We ran PET-OMAD-S (machine-learned potential) on the (110) surface plane of AlAuS2 in P2/c (12.6 Å film) and found that its surface energy is 0.63 J/m2.
When the (11-20) surface plane of delafossite AlCuO2 in R-3m (10.0 Å film) is calculated with rigid-ion Morse (force field), the surface energy is 1.50 J/m2.
When the (100) surface of Co3Pt3Ni2 in Immm (5.4 Å film) is calculated with hybrid DFT (HSE06) (remark: doubtful: it includes the strain energy of another functional's geometry), the surface energy is 1.85 J/m2.
When the (110) surface plane of Co2NbSb2Sc in Pmn21 (11.3 Å film) is calculated with rVV10 (remark: doubtful: it includes the strain energy of another functional's geometry), the surface energy is 2.00 J/m2.
When the (101) surface of EuRu2As2 in I4/mmm (7.7 Å film) is calculated with DFT (r2SCAN) (remark: doubtful: it includes the strain energy of another functional's geometry), the surface energy is 1.44 J/m2.
When the (11-20) surface plane of AlLaO6W in P312 (5.1 Å film) is calculated with r2SCAN+D3(BJ), the surface energy is 1.15 J/m2.
We ran r2SCAN+rVV10 on the (100) surface plane of Sn2SrZn2 in P21/m (14.0 Å film) and found that its surface energy is 0.78 J/m2.
When the (010) surface of CdHg2Zn2Te5 in R3m (6.7 Å film) is calculated with DFT-PBEsol, the surface energy is 0.25 J/m2.